{"compound": "(110) SiTi2Zn surface", "space_group": "Pmmm", "system": "8.9 Å slab", "method": "PBEsol", "mean nearest-neighbour (NN) spacing [angstrom]": 2.619, "film thickness (nucleus to nucleus) [angstrom]": 7.345, "shortest nearest-neighbor distance [angstrom]": 2.478}
{"compound": "R-phase BiFeO3", "method": "revPBE", "maximum atom-resolved spin moment [μB]": 3.756, "observed": "ordered moment = 3.7 μB (perovskite, for Fe, neutron diffraction)"}